Crystal; Symmetry; Method; Unscreened plasma energy of the conduction electrons [eV]; Lowest bulk plasmon energy [eV]; −Re(ε)/Im(ε) at a wavelength of 633 nm; Total solar absorptance of an opaque surface [%]; Visible light transmittance of a 10 nm film [%]; Average imaginary part of the interband relative permittivity (800–2500 nm); measured
V; Fd-3m; r2SCAN meta-GGA; 3.23; 10.72; 0.09; 36; 12; 46; V (Im-3m): plasma energy = 5.2 eV